Relaxed structures from a DFT study of interstitial O near the interface of SiO2 on 4H-SiC(1-100)

They can include metastable forms and reference structures, such as a clean host or a free molecule. Learned potentials proposed many of the starting structures, and made any amorphous part.

A periodic cell (C80H4O70Si112, charge -1, net moment 1 μB), relaxed in r2SCAN:
266
Lattice="12.3112 0 0 0 10.0772 0 -0.1149 0.7693 25.09" pbc="T T T"
C 4.61 7.199 0.146
Si 4.478 5.281 0.176
C 7.702 7.11 0.197
C 1.513 7.169 0.238
H 3.052 10.033 0.181
Si 1.519 5.28 0.345
Si 10.921 5.093 0.368
C 10.75 6.981 0.359
C 6.032 4.593 1.012
Si 6.139 2.707 1.121
Si 3.061 2.775 1.131
Si 3.068 7.766 1.135
Si 6.148 7.811 1.072
Si 0.039 2.62 1.192
C 9.439 4.412 1.213
C 0.1 4.508 1.228
C 3.052 4.668 1.201
Si 9.211 7.694 1.202
Si 12.294 7.733 1.181
C 3.07 9.63 1.203
C 9.218 9.601 1.192
C 12.269 9.603 1.201
C 6.18 9.679 1.162
Si 9.308 2.592 1.287
Si 4.614 0.218 2.03
C 4.594 2.111 1.999
Si 10.765 0.127 2.119
Si 1.528 0.177 2.058
Si 7.692 0.18 2.092
C 10.833 2 2.128
C 1.58 2.065 2.052
C 7.682 2.085 2.059
Si 6.135 5.224 2.847
Si 9.208 5.204 2.928
C -0.009 7.083 2.945
C 3.07 7.136 2.919
C 6.158 7.125 2.851
Si 0.015 5.181 2.976
Si 3.067 5.248 2.966
C 9.223 7.091 2.959
Si 1.545 2.701 3.84
Si 4.607 2.715 3.798
Si 7.678 2.707 3.83
C 4.618 4.604 3.801
C 7.66 4.592 3.782
C 10.76 4.569 3.825
Si 1.528 7.737 3.83
Si 7.679 7.731 3.814
Si 10.766 7.711 3.847
Si 4.616 7.754 3.789
C 1.523 9.624 3.833
C 4.616 9.642 3.806
C 7.689 9.619 3.847
Si 10.785 2.68 3.86
C 1.547 4.588 3.865
C 10.761 9.592 3.874
Si -0.007 0.174 4.737
Si 3.072 0.185 4.707
Si 6.146 0.187 4.712
Si 9.225 0.174 4.74
C 0.006 2.069 4.734
C 3.082 2.078 4.706
C 6.14 2.078 4.689
C 9.227 2.07 4.722
Si 1.531 5.211 5.632
Si 4.604 5.229 5.588
Si 7.675 5.213 5.578
Si 10.753 5.214 5.61
C 1.523 7.112 5.614
C 4.608 7.124 5.574
C 7.676 7.111 5.59
C 10.758 7.102 5.616
Si -0.007 2.705 6.497
Si 3.062 2.709 6.48
Si 6.148 2.705 6.458
Si 9.221 2.704 6.497
C -0.025 4.591 6.51
C 3.077 4.595 6.505
C 6.137 4.592 6.466
C 9.217 4.589 6.482
Si -0.02 7.735 6.509
Si 3.07 7.74 6.487
Si 6.144 7.744 6.475
Si 9.218 7.737 6.493
C -0.014 9.623 6.508
C 3.063 9.629 6.484
C 6.147 9.63 6.482
C 9.226 9.626 6.508
C 4.611 2.078 7.333
C 1.519 2.076 7.37
C 7.679 2.076 7.36
C 10.767 2.086 7.402
Si 1.523 10.261 7.381
Si 4.606 10.261 7.357
Si 7.684 10.262 7.374
Si 10.764 10.264 7.398
Si 6.128 5.228 8.236
C 6.152 7.118 8.248
Si 3.074 5.219 8.285
Si 9.222 5.223 8.261
Si 12.267 5.228 8.289
C -0.03 7.118 8.295
C 3.069 7.117 8.275
C 9.217 7.118 8.271
Si 1.506 2.701 9.132
Si 4.605 2.711 9.087
Si 7.677 2.71 9.124
C 7.665 4.598 9.102
Si 4.629 7.734 9.142
C 4.609 9.618 9.126
Si 10.76 2.717 9.191
C 1.501 4.591 9.156
C 4.622 4.595 9.178
C 10.736 4.605 9.219
Si 1.522 7.744 9.156
Si 7.683 7.749 9.152
Si 10.737 7.75 9.183
C 1.514 9.63 9.162
C 7.69 9.634 9.151
C 10.764 9.639 9.179
C 3.066 2.049 9.921
C 6.123 2.074 9.967
C 9.205 2.082 10.029
Si 3.072 10.232 10.011
Si 6.139 10.27 9.999
Si 9.224 10.278 10.049
C -0.002 2.102 10.112
Si -0.014 10.277 10.081
Si 7.649 5.24 10.847
Si 1.488 5.241 10.918
C 1.523 7.131 10.938
C 4.668 7.116 10.934
C 7.685 7.139 10.942
Si 4.656 5.22 10.984
Si 10.723 5.259 11.021
C 10.716 7.153 10.998
Si 3.049 2.708 11.612
Si 6.071 2.685 11.715
Si 9.215 2.696 11.797
C 3.038 4.595 11.752
C 9.124 4.572 11.785
Si 3.115 7.702 11.779
Si -0.026 7.769 11.811
Si 6.176 7.806 11.83
C 3.082 9.573 11.798
C 6.142 9.68 11.77
C 9.225 9.698 11.842
Si -0.009 2.762 11.923
C 6.213 4.557 11.87
C -0.039 4.656 11.932
Si 9.18 7.821 11.877
C -0.018 9.631 11.878
C 1.618 2.058 12.644
C 4.523 2.095 12.603
C 7.609 2.125 12.637
C 10.741 2.096 12.717
Si 1.568 10.233 12.668
Si 4.596 10.282 12.657
Si 7.653 10.338 12.672
Si 10.765 10.302 12.781
O 8.7 4.95 13.163
O 3.281 6.933 13.24
O 12.245 7.113 13.319
Si 7.155 4.454 13.53
Si 2.987 5.341 13.453
O 6.383 7.499 13.465
O 8.977 7.57 13.516
Si 0.085 5.512 13.611
H 10.673 2.482 13.743
O 7.314 2.841 13.897
O 2.125 2.519 13.954
Si 3.767 2.782 14.127
H 4.628 9.825 14.064
O 1.562 5.252 14.209
O 1.696 9.728 14.2
O 7.613 9.732 14.192
O 4.001 4.412 14.336
Si 7.654 8.102 14.331
O 10.823 9.85 14.361
O 11.376 5.093 14.795
O 6.646 5.127 14.88
O 4.195 2.106 15.509
Si 1.74 9.037 15.647
O 2.776 7.786 15.735
O 7.635 7.834 15.929
Si 11.175 9.448 15.889
O 0.223 8.558 15.978
Si 11.295 4.721 16.363
Si 6.083 5.203 16.388
O 5.054 6.46 16.447
O 10.96 3.14 16.488
O 9.941 8.711 16.593
O 2.259 10.17 16.698
O 11.483 0.658 16.802
Si 3.961 7.57 16.83
Si 4.162 2.883 16.928
O 5.443 3.84 16.985
O 10.079 5.521 17.047
O 2.906 3.89 17.096
O 0.403 4.968 17.147
O 4.585 9.073 17.12
Si 8.488 8.404 17.223
O 7.375 5.327 17.305
Si 11.645 2.07 17.49
O 0.882 2.463 17.737
Si 3.532 10.206 17.707
Si 1.486 3.965 17.846
O 7.764 9.709 17.918
O 4.13 1.62 17.953
Si 8.775 5.605 18.004
O 3.207 7.135 18.204
O 8.663 7.211 18.34
O 10.972 2.159 18.95
O 8.91 4.445 19.147
O 3.044 9.647 19.15
O 1.758 4.37 19.385
Si 3.238 8.076 19.526
Si 7.974 10.297 19.451
O 9.529 9.848 19.639
O 7.852 1.881 19.709
O 4.722 7.915 20.119
Si 8.503 3.331 20.287
O 2.007 7.629 20.438
O 11.636 8.202 20.369
O 6.917 9.468 20.408
Si 11.199 2.201 20.556
Si 10.6 9.408 20.767
Si 1.145 4.367 20.882
O 0.129 3.116 21.02
O 6.928 6.814 20.955
Si 6.055 8.184 20.977
O 11.445 0.685 21.087
O 9.822 2.854 21.108
O 0.326 5.764 21.069
Si 0.551 7.372 21.078
O 7.649 4.263 21.351
O 2.377 4.151 21.946
O 9.607 8.951 21.943
Si 7.6 5.766 22.008
O 9.062 6.418 22.39
O 5.51 8.359 22.487
O 0.613 7.914 22.582
Si 9.316 7.877 23.087
O 2.956 8.952 23.093
O 6.756 5.789 23.402
Si 2.696 4.503 23.498
Si 4.496 8.927 23.599
O 4.017 5.449 23.748
Si 1.431 8.784 23.651
O 0.81 10.303 23.695
O 4.997 10.492 23.731
O 10.532 0.802 23.896
O 7.677 0.923 23.866
O 1.414 5.403 23.93
O 7.991 8.36 23.931
O 10.631 8.043 24.022
H 10.853 5.426 24.055
Si 12.012 1.014 24.583
Si 6.197 1.127 24.554
Si 9.112 1.152 24.62
O 2.861 3.257 24.567
O 5.988 2.74 24.728
O -0.064 2.631 24.791
O 9.194 2.757 24.864
Si 7.158 6.081 24.962
O 8.549 5.295 25.065

A periodic cell (C80H4O70Si112), relaxed in r2SCAN:
266
Lattice="12.3112 0 0 0 10.0772 0 -0.1149 0.7693 25.09" pbc="T T T"
C 4.611 7.184 0.139
Si 4.535 5.267 0.185
C 7.743 7.034 0.229
C 1.49 7.168 0.233
H 3.036 10.025 0.178
Si 7.636 5.125 0.271
Si 1.482 5.278 0.314
Si 10.742 5.127 0.36
C 10.723 7.018 0.353
Si 3.029 2.771 1.128
C 6.066 4.564 1.095
Si 3.055 7.753 1.123
Si 6.157 7.755 1.069
Si 12.294 2.637 1.16
Si 6.094 2.681 1.159
Si 9.188 2.678 1.244
C 9.168 4.522 1.179
C 12.3 4.524 1.174
C 3.036 4.666 1.191
Si 9.206 7.74 1.202
Si 12.272 7.747 1.164
C 3.041 9.62 1.2
C 6.166 9.641 1.171
C 9.188 9.637 1.184
C 12.232 9.625 1.19
Si 1.496 0.183 2.041
Si 4.589 0.191 2.03
C 1.527 2.077 2.033
C 4.548 2.089 2.017
Si 7.663 0.176 2.098
Si 10.723 0.171 2.098
C 7.633 2.073 2.082
C 10.747 2.065 2.081
Si 6.102 5.209 2.902
Si 9.186 5.202 2.946
C 3.052 7.131 2.916
C 6.14 7.108 2.869
C 12.278 7.093 2.932
Si 3.043 5.242 2.954
Si 12.281 5.192 2.95
C 9.202 7.098 2.957
Si 1.51 2.699 3.82
Si 4.566 2.702 3.809
Si 7.65 2.698 3.841
Si 10.742 2.694 3.843
C 1.508 4.59 3.845
C 4.578 4.592 3.822
C 7.642 4.586 3.82
C 10.733 4.582 3.833
Si 1.508 7.74 3.818
Si 4.597 7.746 3.791
Si 7.659 7.728 3.82
Si 10.744 7.724 3.838
C 1.496 9.627 3.821
C 4.591 9.633 3.811
C 7.665 9.616 3.854
C 10.733 9.612 3.856
Si 3.043 0.178 4.702
Si 6.12 0.181 4.713
Si 9.201 0.175 4.738
Si 12.278 0.178 4.724
C 3.039 2.074 4.707
C 6.109 2.074 4.7
C 9.199 2.073 4.726
C 12.281 2.075 4.717
Si 1.501 5.222 5.621
Si 4.582 5.222 5.595
Si 7.655 5.221 5.599
Si 10.736 5.22 5.608
C 1.506 7.116 5.605
C 4.592 7.119 5.579
C 7.663 7.113 5.597
C 10.743 7.111 5.613
Si 3.037 2.702 6.479
Si 6.119 2.701 6.468
Si 9.205 2.702 6.499
Si 12.273 2.703 6.491
C 3.046 4.593 6.504
C 6.115 4.589 6.476
C 9.201 4.592 6.493
C 12.266 4.593 6.507
Si 3.053 7.739 6.485
Si 6.128 7.742 6.479
Si 9.204 7.74 6.494
Si 12.276 7.739 6.504
C 3.042 9.627 6.481
C 6.127 9.629 6.484
C 9.208 9.628 6.507
C 12.276 9.627 6.499
C 4.583 2.076 7.335
C 1.492 2.078 7.366
C 7.659 2.078 7.362
C 10.746 2.086 7.404
Si 1.502 10.26 7.375
Si 4.585 10.258 7.357
Si 7.666 10.261 7.375
Si 10.746 10.264 7.397
Si 6.117 5.224 8.244
C 6.139 7.116 8.249
Si 3.048 5.222 8.29
Si 9.204 5.228 8.273
Si 12.258 5.225 8.29
C 3.057 7.117 8.273
C 9.206 7.121 8.272
C 12.27 7.118 8.29
Si 1.483 2.699 9.135
Si 4.589 2.706 9.089
Si 7.659 2.709 9.131
C 7.651 4.596 9.109
Si 4.617 7.733 9.147
C 4.594 9.617 9.123
C 7.675 9.634 9.148
Si 10.747 2.715 9.194
C 1.484 4.589 9.159
C 4.603 4.595 9.177
C 10.723 4.606 9.22
Si 1.51 7.744 9.156
Si 7.67 7.749 9.156
Si 10.727 7.749 9.185
C 1.499 9.631 9.153
C 10.751 9.639 9.174
C 3.048 2.05 9.922
C 6.106 2.074 9.97
C 9.191 2.083 10.03
Si 3.059 10.23 10.005
Si 6.124 10.266 10
Si 9.211 10.276 10.046
C -0.018 2.1 10.116
Si -0.027 10.273 10.076
Si 1.478 5.238 10.927
Si 7.642 5.238 10.858
C 1.515 7.128 10.934
C 4.661 7.116 10.935
C 7.677 7.136 10.941
Si 4.644 5.223 10.991
Si 10.714 5.26 11.028
C 10.71 7.153 10.994
Si 3.034 2.703 11.621
Si 6.064 2.683 11.724
Si 9.206 2.691 11.804
C 3.028 4.592 11.753
C 9.117 4.567 11.788
Si 3.106 7.703 11.777
Si -0.032 7.767 11.809
Si 6.171 7.805 11.837
C 3.075 9.574 11.783
C 6.134 9.679 11.768
C 9.216 9.697 11.833
Si -0.017 2.757 11.938
C 6.202 4.557 11.874
C -0.051 4.653 11.94
Si 9.174 7.821 11.872
C -0.023 9.63 11.863
C 4.513 2.095 12.599
C 7.6 2.124 12.642
C 1.611 2.05 12.659
C 10.732 2.087 12.722
Si 1.564 10.222 12.664
Si 4.586 10.281 12.655
Si 7.646 10.335 12.674
Si 10.762 10.291 12.772
O 8.694 4.946 13.163
O 3.272 6.935 13.235
O 12.237 7.112 13.314
Si 7.15 4.457 13.547
Si 2.984 5.343 13.458
O 6.385 7.497 13.467
O 8.978 7.563 13.504
Si 0.075 5.516 13.627
H 10.662 2.467 13.752
O 7.302 2.84 13.899
O 2.128 2.507 13.966
Si 3.771 2.783 14.135
H 4.611 9.821 14.059
O 1.558 5.25 14.204
O 1.711 9.661 14.168
O 7.613 9.725 14.188
O 4.006 4.414 14.325
Si 7.663 8.095 14.332
O 10.838 9.791 14.328
O 11.378 5.113 14.822
O 6.661 5.136 14.9
O 4.232 2.115 15.506
Si 1.78 8.991 15.627
O 2.835 7.755 15.75
O 7.682 7.827 15.925
Si 11.233 9.416 15.854
O 0.263 8.497 15.952
Si 11.348 4.723 16.394
Si 6.146 5.194 16.432
O 11.033 3.137 16.499
O 5.116 6.451 16.524
O 9.992 8.735 16.599
O 2.295 10.166 16.626
O 11.62 0.66 16.675
Si 4.217 2.886 16.931
Si 4.001 7.555 16.875
O 5.522 3.811 16.997
O 2.996 3.939 17.082
O 0.475 4.982 17.137
O 10.152 5.498 17.133
Si 8.536 8.411 17.214
O 4.598 9.069 17.165
O 7.463 5.295 17.319
Si 11.773 2.039 17.429
O 1 2.473 17.666
Si 3.521 10.21 17.69
Si 1.57 3.984 17.822
O 4.135 1.617 17.946
O 7.803 9.725 17.88
Si 8.832 5.618 18.064
O 3.224 7.128 18.239
O 8.712 7.231 18.333
O 11.139 2.018 18.903
O 2.933 9.666 19.102
O 8.94 4.527 19.279
O 1.834 4.369 19.368
Si 8.011 10.361 19.389
Si 3.175 8.115 19.528
O 7.992 1.932 19.61
O 9.526 9.819 19.639
O 4.653 8.068 20.158
Si 8.672 3.277 20.313
O 6.817 9.749 20.345
O 1.949 7.633 20.429
O 11.557 8.071 20.397
Si 11.373 2.075 20.503
O 7.149 7.309 20.784
Si 10.582 9.337 20.764
Si 1.234 4.309 20.867
Si 5.992 8.469 20.941
O 10.028 2.777 21.039
O 0.31 2.982 20.976
O 0.366 5.678 21.088
Si 0.518 7.298 21.089
O 11.526 10.634 21.061
O 6.582 6.12 21.43
O 7.9 3.946 21.591
O 2.465 4.139 21.942
O 9.553 8.956 21.945
Si 7.806 5.402 22.301
O 9.12 6.378 22.334
O 5.514 8.481 22.479
O 0.582 7.865 22.591
Si 9.26 7.848 23.053
O 2.926 8.939 23.097
Si 2.759 4.494 23.493
Si 1.395 8.768 23.637
Si 4.466 8.947 23.605
O 0.758 10.284 23.683
O 4.112 5.397 23.768
O 4.915 10.523 23.78
O 7.63 0.881 23.872
O 10.483 0.851 23.891
O 7.393 5.266 23.858
O 1.47 5.407 23.905
O 7.899 8.177 23.911
H 10.655 5.46 24.043
O 10.554 8.082 24.019
Si 11.975 1.023 24.562
Si 6.157 1.113 24.573
Si 9.06 1.19 24.607
O 2.861 3.247 24.571
O -0.099 2.642 24.767
O 5.957 2.723 24.767
O 9.079 2.811 24.83

A periodic cell (C80H4O70Si112), relaxed in r2SCAN:
266
Lattice="12.3112 0 0 0 10.0772 0 -0.1149 0.7693 25.09" pbc="T T T"
Si 7.694 5.177 0.23
C 7.791 7.082 0.226
C 1.522 7.194 0.231
C 4.634 7.225 0.188
H 3.066 10.047 0.18
Si 1.512 5.304 0.305
Si 4.651 5.33 0.29
Si 10.788 5.157 0.367
C 10.77 7.048 0.373
Si 3.071 2.807 1.1
C 6.167 4.601 1.141
Si 3.08 7.787 1.139
Si 6.203 7.795 1.08
Si 0.021 2.669 1.168
Si 6.146 2.712 1.158
Si 9.227 2.71 1.245
C 0.031 4.555 1.191
C 9.209 4.554 1.169
C 3.087 4.699 1.155
Si 0.001 7.774 1.181
Si 9.248 7.774 1.21
C 3.074 9.652 1.205
C 6.207 9.673 1.178
C 9.229 9.669 1.191
C 12.271 9.655 1.197
Si 1.533 0.216 2.046
Si 4.627 0.223 2.028
C 1.573 2.111 2.027
C 4.586 2.123 2
Si 7.704 0.207 2.106
Si 10.761 0.2 2.105
C 7.677 2.101 2.09
C 10.786 2.094 2.086
Si 6.171 5.238 2.927
Si 9.224 5.227 2.945
Si 3.083 5.269 2.944
C 0.005 7.119 2.946
C 6.184 7.137 2.879
C 3.083 7.156 2.925
Si 0.006 5.218 2.96
C 9.24 7.125 2.963
Si 1.551 2.723 3.818
Si 4.603 2.728 3.802
Si 7.69 2.721 3.848
Si 10.779 2.718 3.848
C 1.551 4.613 3.842
C 4.619 4.619 3.815
C 7.693 4.609 3.841
C 10.769 4.606 3.838
Si 10.78 7.748 3.847
Si 1.542 7.764 3.83
Si 4.634 7.771 3.795
Si 7.699 7.755 3.83
C 1.532 9.653 3.827
C 4.625 9.66 3.812
C 7.703 9.641 3.862
C 10.77 9.636 3.864
Si 0.002 0.2 4.731
Si 3.078 0.201 4.706
Si 6.154 0.203 4.718
Si 9.237 0.197 4.747
C 0.008 2.097 4.718
C 3.077 2.097 4.706
C 6.142 2.097 4.7
C 9.237 2.094 4.733
Si 1.536 5.241 5.623
Si 4.614 5.242 5.595
Si 7.693 5.24 5.613
Si 10.768 5.239 5.614
C 1.537 7.135 5.614
C 4.622 7.139 5.582
C 7.695 7.132 5.606
C 10.773 7.13 5.62
Si -0.006 2.72 6.494
Si 3.069 2.718 6.48
Si 6.148 2.717 6.47
Si 9.237 2.719 6.507
C -0.012 4.609 6.509
C 3.078 4.609 6.505
C 6.145 4.605 6.479
C 9.235 4.608 6.504
Si -0.006 7.755 6.512
Si 3.082 7.756 6.491
Si 6.157 7.758 6.485
Si 9.234 7.757 6.504
C -0.004 9.644 6.506
C 3.071 9.644 6.487
C 6.154 9.646 6.49
C 9.239 9.645 6.515
C 4.612 2.09 7.339
C 1.523 2.091 7.369
C 7.688 2.092 7.365
C 10.778 2.1 7.408
Si 1.532 10.274 7.385
Si 4.612 10.271 7.366
Si 7.694 10.275 7.381
Si 10.776 10.278 7.406
Si 6.141 5.234 8.249
Si -0.027 5.237 8.294
Si 3.074 5.233 8.293
Si 9.23 5.239 8.281
C -0.018 7.13 8.297
C 3.08 7.128 8.278
C 6.161 7.127 8.255
C 9.231 7.132 8.28
Si 1.508 2.707 9.14
Si 4.612 2.713 9.093
Si 7.683 2.717 9.136
C 7.674 4.604 9.113
C 4.613 9.624 9.134
Si 10.772 2.724 9.198
C 1.51 4.597 9.162
C 4.625 4.602 9.182
C 10.748 4.615 9.225
Si 4.638 7.74 9.154
Si 1.533 7.753 9.163
Si 7.693 7.757 9.161
Si 10.75 7.758 9.194
C 1.521 9.639 9.165
C 7.696 9.642 9.153
C 10.775 9.648 9.184
C 3.072 2.055 9.927
C 6.128 2.077 9.972
C 9.215 2.089 10.034
Si 3.077 10.234 10.024
Si 6.145 10.271 10.007
C 0.004 2.107 10.119
Si -0.005 10.281 10.092
Si 9.232 10.282 10.053
Si 1.498 5.242 10.93
Si 7.66 5.24 10.862
C 1.534 7.133 10.94
C 4.675 7.118 10.941
C 7.693 7.138 10.944
Si 4.66 5.225 10.998
Si 10.732 5.265 11.033
C 10.726 7.158 11.003
Si 3.049 2.705 11.625
Si 6.08 2.679 11.727
Si 9.223 2.69 11.81
C 3.045 4.592 11.762
C 9.133 4.568 11.795
Si 3.121 7.701 11.792
Si -0.014 7.773 11.815
Si 6.184 7.804 11.838
C 3.084 9.573 11.812
C 6.149 9.678 11.774
C 9.229 9.697 11.838
Si -0.003 2.76 11.939
C 6.218 4.552 11.873
C -0.032 4.657 11.937
Si 9.188 7.821 11.881
C -0.007 9.634 11.884
C 4.528 2.093 12.606
C 7.617 2.115 12.644
C 1.622 2.054 12.657
C 10.748 2.087 12.729
Si 1.573 10.229 12.701
Si 4.604 10.278 12.668
Si 7.66 10.327 12.684
Si 10.766 10.288 12.786
O 8.703 4.941 13.17
O 3.285 6.925 13.246
O -0.048 7.12 13.318
Si 7.159 4.443 13.542
Si 2.989 5.334 13.472
O 6.388 7.484 13.464
O 8.98 7.556 13.511
Si 0.083 5.52 13.619
H 10.68 2.47 13.757
O 7.318 2.829 13.899
O 2.127 2.525 13.959
Si 3.771 2.771 14.14
H 4.641 9.82 14.073
O 1.557 5.245 14.213
O 1.699 9.735 14.239
O 7.618 9.71 14.197
O 4.003 4.4 14.347
Si 7.66 8.079 14.338
O 10.788 9.775 14.339
O 11.338 5.125 14.773
O 6.639 5.097 14.89
O 4.191 2.062 15.505
O 2.754 7.748 15.739
Si 1.718 9 15.676
O 7.643 7.782 15.926
Si 11.156 9.381 15.869
O 0.2 8.486 15.952
Si 11.254 4.683 16.325
O 10.959 3.09 16.362
Si 6.043 5.164 16.389
O 5.031 6.429 16.408
O 9.926 8.681 16.622
O 11.524 0.619 16.704
Si 3.952 7.538 16.822
O 2.222 10.089 16.784
Si 4.123 2.829 16.931
O 5.384 3.813 16.986
O 2.836 3.8 17.058
O 0.36 4.935 17.101
O 10.023 5.411 17.059
O 4.583 9.038 17.092
Si 8.473 8.334 17.244
O 7.319 5.288 17.322
Si 11.575 2.026 17.413
Si 3.541 10.142 17.744
O 0.776 2.449 17.802
Si 1.429 3.933 17.822
O 7.701 9.61 17.939
O 4.106 1.572 17.959
Si 8.725 5.517 18.024
O 3.238 7.091 18.21
O 8.651 7.131 18.354
O 10.751 2.045 18.795
O 8.808 4.34 19.158
O 3.169 9.568 19.214
O 1.728 4.414 19.335
Si 7.91 10.185 19.477
Si 3.292 7.982 19.565
O 9.48 9.768 19.626
O 7.725 1.767 19.736
O 4.749 7.713 20.2
Si 8.415 3.215 20.301
Si 11.072 2.103 20.385
O 2.007 7.578 20.429
O 11.617 8.15 20.351
O 6.926 9.282 20.449
O -0.092 3.151 20.713
Si 10.594 9.367 20.724
Si 0.982 4.327 20.766
O 11.478 10.714 20.943
O 9.723 2.655 21.069
O 0.273 5.755 21.064
Si 0.546 7.353 21.065
Si 6.06 8.03 21.085
O 6.899 6.654 21.283
O 7.716 4.173 21.448
O 2.016 3.855 21.924
O 9.641 9.018 21.971
Si 7.807 5.638 22.181
O 9.245 6.452 22.294
O 0.621 7.923 22.565
O 5.495 8.345 22.558
O 3.806 5.322 22.922
Si 9.37 7.894 23.066
O 2.957 8.982 23.125
Si 2.514 4.37 23.354
Si 1.422 8.805 23.637
Si 4.491 8.947 23.637
O 0.791 10.323 23.682
O 7.472 5.443 23.768
O 4.991 10.511 23.764
O 7.678 0.905 23.871
O 10.524 0.886 23.896
O 1.381 5.391 23.913
O 8.003 8.235 23.918
O 4.823 5.285 23.955
H 10.704 5.502 24.047
O 10.654 8.124 24.041
O 2.877 3.293 24.535
Si 6.207 1.131 24.572
Si 12.011 1.055 24.569
Si 9.101 1.22 24.61
O -0.058 2.676 24.772
O 6.016 2.739 24.774
O 9.115 2.841 24.833
